Simulation summary

formula; symmetry; method; result
Ba₃Sc₂S₆; I4/mmm; r2SCAN+rVV10; "Ba 5p orbital occupancy per atom 6.0; centroid of the occupied Ba 5p PDOS (E_VBM = 0) -12.47 eV; Sc 3d orbital occupancy per atom 1.7; S 3p orbital occupancy per atom 5.1; centroid of the occupied S 3p PDOS (E_VBM = 0) -2.10 eV"
TbYCF2; P3m1; r²SCAN; "F 2p orbital occupancy per atom 5.6; centroid of the occupied F 2p PDOS (E_VBM = 0) -6.69 eV"
β-zinc tetraborate; -; r²SCAN; "Zn 3d orbital occupancy per atom 10; centroid of the occupied Zn 3d PDOS (E_VBM = 0) -4.14 eV; B 2p orbital occupancy per atom 1.1; centroid of the occupied B 2p PDOS (E_VBM = 0) -6.28 eV; O 2p orbital occupancy per atom 5.0; centroid of the occupied O 2p PDOS (E_VBM = 0) -4.00 eV"
Nb₂Ni₉Au; P4/mmm; r²SCAN; "Nb 4d orbital occupancy per atom 4.4; occupied Nb 4d band centre relative to E_F -3.61 eV; Ni 3d orbital occupancy per atom 8.8; occupied Ni 3d band centre relative to E_F -2.13 eV; Au 5d orbital occupancy per atom 9.7; occupied Au 5d band centre relative to E_F -5.06 eV"
Ti₄InC₂As; P-6m2; r²SCAN; "C 2p orbital occupancy per atom 3.4; occupied C 2p band centre relative to E_F -3.39 eV; As 4s orbital occupancy per atom 1.6; occupied As 4s band centre relative to E_F -11.25 eV; As 4p orbital occupancy per atom 3.7; occupied As 4p band centre relative to E_F -3.41 eV"
K2HfCl2F4; C2/m; r²SCAN; "F 2p orbital occupancy per atom 5.6; centroid of the occupied F 2p PDOS (E_VBM = 0) -2.25 eV"
Pd₈InSn₂; C2/m; r²SCAN; "Sn 5s orbital occupancy per atom 1.3; occupied Sn 5s band centre relative to E_F -8.17 eV; Sn 5p orbital occupancy per atom 2.5; occupied Sn 5p band centre relative to E_F -4.08 eV"
Sr₂MgCuZn₂; Ibam; r²SCAN; "Cu 3d orbital occupancy per atom 9.9; occupied Cu 3d band centre relative to E_F -3.00 eV; Zn 3d orbital occupancy per atom 10; occupied Zn 3d band centre relative to E_F -7.31 eV"
Sc₄AgZn₃; R-3m; r²SCAN; "Sc 3d orbital occupancy per atom 2.1; occupied Sc 3d band centre relative to E_F -1.60 eV; Ag 4d orbital occupancy per atom 9.7; occupied Ag 4d band centre relative to E_F -5.42 eV; Zn 3d orbital occupancy per atom 9.9; occupied Zn 3d band centre relative to E_F -7.24 eV"
Rb₃Np₃ZrS₈; R-3m; r2SCAN+rVV10; "Rb 4p orbital occupancy per atom 6.0; centroid of the occupied Rb 4p PDOS (E_VBM = 0) -11.96 eV; Np 6d orbital occupancy per atom 1.9; Np 5f orbital occupancy per atom 4.2; centroid of the occupied Np 5f PDOS (E_VBM = 0) -0.79 eV; Zr 4d orbital occupancy per atom 2.5"
Na₃LaPu₂Te₆; C2/m; r2SCAN+rVV10; "La 5d orbital occupancy per atom 1.8; La 4f orbital occupancy per atom 0.2; centroid of the occupied La 4f PDOS (E_VBM = 0) -1.53 eV; Pu 6d orbital occupancy per atom 2.1; Pu 5f orbital occupancy per atom 5.3; centroid of the occupied Pu 5f PDOS (E_VBM = 0) -1.00 eV"
Rb₃AcSb₂Se₆; C2/m; r2SCAN+rVV10; "Rb 4p orbital occupancy per atom 6.0; centroid of the occupied Rb 4p PDOS (E_VBM = 0) -10.80 eV; Ac 6d orbital occupancy per atom 1.8; Ac 5f orbital occupancy per atom 0.5; centroid of the occupied Ac 5f PDOS (E_VBM = 0) -2.86 eV; Sb 5s orbital occupancy per atom 2.0"
Cu₅Zn₅Ga₂; R-3m; r²SCAN; "Ga 4p orbital occupancy per atom 3.3; occupied Ga 4p band centre relative to E_F -3.51 eV"
LiFe₂P₃O₁₀; P2₁/m; r2SCAN+U; "Fe 3d orbital occupancy per atom 6.2; centroid of the occupied Fe 3d PDOS (E_VBM = 0) -3.36 eV; P 3p orbital occupancy per atom 1.0; centroid of the occupied P 3p PDOS (E_VBM = 0) -7.25 eV; O 2p orbital occupancy per atom 5.0; centroid of the occupied O 2p PDOS (E_VBM = 0) -5.02 eV"
Ba₂MgAg₃In₄; P-4m2; r²SCAN; "In 5p orbital occupancy per atom 2.7; occupied In 5p band centre relative to E_F -1.86 eV"
SrIn2Sn2; P-3m1; r²SCAN; "Sn 5p orbital occupancy per atom 3.2; occupied Sn 5p band centre relative to E_F -2.35 eV"
Nb₆MoRh; Pm-3; r²SCAN; "Nb 4d orbital occupancy per atom 4.2; occupied Nb 4d band centre relative to E_F -2.03 eV; Mo 4d orbital occupancy per atom 5.2; occupied Mo 4d band centre relative to E_F -1.92 eV; Rh 4d orbital occupancy per atom 8.1; occupied Rh 4d band centre relative to E_F -3.09 eV"
La₂YHfN₄; P2/m; r²SCAN; "Hf 5d orbital occupancy per atom 2.0; occupied Hf 5d band centre relative to E_F -3.43 eV; N 2p orbital occupancy per atom 4.1; occupied N 2p band centre relative to E_F -3.09 eV"
La4Sn2N; I4/mmm; r²SCAN; "Sn 5p orbital occupancy per atom 3.1; occupied Sn 5p band centre relative to E_F -1.68 eV; N 2p orbital occupancy per atom 3.9; occupied N 2p band centre relative to E_F -3.17 eV"
C₂₈H₂₄CoN₆O₈; P-1; r2SCAN+rVV10; "N 2p orbital occupancy per atom 3.6; centroid of the occupied N 2p PDOS (E_VBM = 0) -5.13 eV; H 1s orbital occupancy per atom 0.6; centroid of the occupied H 1s PDOS (E_VBM = 0) -7.20 eV; Co 3d orbital occupancy per atom 7.2; centroid of the occupied Co 3d PDOS (E_VBM = 0) -1.77 eV"
YSc₃; Pmmn; r²SCAN; "Y 4d orbital occupancy per atom 2.3; occupied Y 4d band centre relative to E_F -1.11 eV; Sc 3d orbital occupancy per atom 1.8; occupied Sc 3d band centre relative to E_F -0.92 eV"
Mg2GeSiN4; Pmn21; r²SCAN; "N 2p orbital occupancy per atom 4.7; centroid of the occupied N 2p PDOS (E_VBM = 0) -2.68 eV"
Ce2YN3; Immm; r²SCAN; "N 2p orbital occupancy per atom 4.0; occupied N 2p band centre relative to E_F -2.98 eV"
Ti₄NiRu; P4/mmm; r²SCAN; "Ti 3d orbital occupancy per atom 2.9; occupied Ti 3d band centre relative to E_F -1.55 eV; Ni 3d orbital occupancy per atom 8.8; occupied Ni 3d band centre relative to E_F -2.50 eV; Ru 4d orbital occupancy per atom 7.4; occupied Ru 4d band centre relative to E_F -2.76 eV"
ScZnSb₂; Cm; r²SCAN; "Sb 5p orbital occupancy per atom 3.8; occupied Sb 5p band centre relative to E_F -2.87 eV"
K₂HfSnTe₄; P2/m; r2SCAN+rVV10; "K 3p orbital occupancy per atom 6.0; centroid of the occupied K 3p PDOS (E_VBM = 0) -14.97 eV; Hf 5d orbital occupancy per atom 2.7; Sn 5s orbital occupancy per atom 1.9; centroid of the occupied Sn 5s PDOS (E_VBM = 0) -6.05 eV; Sn 5p orbital occupancy per atom 1.9"
ZrNbW; Imma; r²SCAN; "Zr 4d orbital occupancy per atom 2.9; occupied Zr 4d band centre relative to E_F -1.21 eV; Nb 4d orbital occupancy per atom 4.3; occupied Nb 4d band centre relative to E_F -1.67 eV; W 5d orbital occupancy per atom 5.0; occupied W 5d band centre relative to E_F -1.76 eV"
Sm₂Pt₃Ge₅; Ibam; r²SCAN; "Ge 4p orbital occupancy per atom 2.8; occupied Ge 4p band centre relative to E_F -4.25 eV"
TiTaNb₂Mo; P2₁/m; r²SCAN; "Mo 4d orbital occupancy per atom 5.4; occupied Mo 4d band centre relative to E_F -1.93 eV"
Sc₄TiZn₅; P4/mmm; r²SCAN; "Sc 3d orbital occupancy per atom 2.2; occupied Sc 3d band centre relative to E_F -1.59 eV; Ti 3d orbital occupancy per atom 3.2; occupied Ti 3d band centre relative to E_F -1.33 eV; Zn 3d orbital occupancy per atom 9.9; occupied Zn 3d band centre relative to E_F -7.26 eV"
Sr₂RhPtZn₆; Fm-3m; r²SCAN; "Rh 4d orbital occupancy per atom 8.9; occupied Rh 4d band centre relative to E_F -2.74 eV; Pt 5d orbital occupancy per atom 9.4; occupied Pt 5d band centre relative to E_F -3.75 eV; Zn 3d orbital occupancy per atom 10; occupied Zn 3d band centre relative to E_F -7.22 eV"
TiFe6Al5; C2/m; r²SCAN; "Ti 3d orbital occupancy per atom 2.9; occupied Ti 3d band centre relative to E_F -2.16 eV; Fe 3d orbital occupancy per atom 7.0; occupied Fe 3d band centre relative to E_F -2.08 eV; Al 3p orbital occupancy per atom 2.4; occupied Al 3p band centre relative to E_F -3.89 eV"